DFT results

Ta11W (space group #65), (010) slab, 6.9-Å-thick slab by HSE06 => work function 4.92 eV
TaVWSi6 (space group #42), (010) slab, 15.8-Å-thick slab by r2SCAN+D3(BJ)-ATM => work function 4.30 eV
CuSn2 (space group #62), (001) slab, 11.7-Å-thick slab by GGA-PBEsol => work function 4.46 eV
ordered Hf0.25Zr0.75N (space group #123), (110) slab, 6.8-Å-thick slab by GGA-PBEsol => work function 2.30 eV
NbWMo4 (space group #35), (100) slab, 7.9-Å-thick slab by HISS => work function 3.77 eV
SrAg2InGa (space group Imm2), (010) surface, 6.7 Å film by r²SCAN => work function 3.77 eV
Ni3GaTe2 (space group #194), freestanding sheet, 4-layer slab by r2SCAN+rVV10 => work function 4.42 eV
LaRu2Sb2 (space group #139), (101) slab, 12.3-Å-thick slab by N12 => work function 4.15 eV
CaIrO3 (space group Pnma), (001) surface, 10.5 Å film by r²SCAN => work function 4.64 eV
SrYSb (space group #139), (001) slab, 8.6-Å-thick slab by r²SCAN => work function 1.99 eV
MgLaYAg (space group #99), (110) slab, 10.6-Å-thick slab by vdW-DF-C09 => work function 2.79 eV
SrLaO4 (space group #8), (010) slab, 8.1-Å-thick slab by r²SCAN => work function 4.44 eV
TaWS2Se2 (space group #8), freestanding sheet, layer number N = 1 by rVV10 (remark: doubtful) => work function 5.85 eV
CdO (cadmium oxide) (space group #225), (001) slab, 7.1-Å-thick slab by GGA-PBEsol (remark: doubtful) => work function 4.99 eV
FeCo3Ni8 (space group #162), (10-10) slab, 7.4-Å-thick slab by GGA-PBEsol => work function 4.56 eV
MnVSb2O8 (space group #65), (100) slab, 9.7-Å-thick slab by GGA-PBEsol => work function 5.85 eV